Simulation summary

RuMnO$_4$ (Cmmm), Cl$_{O}$ (next to 1 Mn and 2 Ru), doped with 25% chlorine
functional: DFT (PBEsol)
remark: doubtful
lattice constant a: 6.258 Å
lattice constant b: 7.557 Å
lattice constant c: 2.939 Å
mean distance from the doped site to its 3 nearest neighbours: 2.400 Å
change in volume per atom: 19.25 %

ordered Hf$_{0.5}$Zr$_{0.5}$N (P4/mmm), C$_{N}$ (next to 2 Hf and 4 Zr), +1% (001) epitaxial strain, dopant fraction 1/16
functional: DFT (PBEsol)
lattice constant a: 3.232 Å
lattice constant c: 4.521 Å
mean distance from the doped site to its 6 nearest neighbours: 2.264 Å
change in volume per atom: 0.308 %

Co$_3$Pd (Pmm2), Cu$_{Co}$ (site 3 of 3), doped with 16.7% copper
functional: DFT-LDA
lattice constant a: 2.547 Å
lattice constant b: 4.053 Å
lattice constant c: 4.391 Å
mean distance from the doped site to its 12 nearest neighbours: 2.528 Å
change in volume per atom: 0.960 %

RbMnSb (P4/nmm), substitutional vanadium impurity at the manganese site, ε$_{biaxial}$ = -1.5%, strain plane (001) in the ordered-cell basis, doping level 1/8
functional: DFT (PBEsol)
lattice constant a: 4.497 Å
lattice constant c: 8.709 Å
mean distance from the doped site to its 4 nearest neighbours: 2.715 Å
change in volume per atom: -0.148 %

NiAuSn8 (C222)
functional: DFT (PBE)
lattice constant a: 6.520 Å
lattice constant b: 11.64 Å
lattice constant c: 6.558 Å
density: 8.041 g/cm³
mean distance to the nearest neighbour: 2.757 Å
shortest distance between two atoms: 2.740 Å

hcp titanium
functional: DFT (PBE)
lattice constant a: 2.939 Å
lattice constant c: 4.649 Å
experiment: a = 2.95, c = 4.684 Å (α, hP2, 298 K)

ordered Al$_{0.75}$In$_{0.25}$N (P$\bar{4}$3m), P$_{N}$, 1 out of 16
functional: DFT (PBEsol)
lattice constant a: 4.587 Å
mean distance from the doped site to its 4 nearest neighbours: 2.268 Å
change in volume per atom: 4.144 %

FeVTe$_4$ (P$\bar{6}$m2)
functional: rev-vdW-DF2
lattice constant a: 3.582 Å
lattice constant c: 13.09 Å